First-principles data

Calculations on a freestanding sheet of V₂Sn₃S₁₀ (C2/m) (2L) with DFT-LDA yield a magnetization M of 0.12 μ_B/atom.